Computed values

r2SCAN+rVV10 run on α-cristobalite SiO2(101) surface with 4.9 single silanol groups/nm², reaction O-In(NMe2)2* + NH3 → O-In(NH2)(NMe2)* + HNMe2 (co-reactant's ligand exchange; following O-H* + In(NMe2)3 → O-In(NMe2)2* + HNMe2; the grafted In is bonded to one O and one OH of the surface), computational cell spanning 1.63 nm^2 (remark: the saddle covers only a later part of the step; the starting surface has a lower form) finished: saddle-point imaginary-mode frequency (lower bound) = 386 cm^-1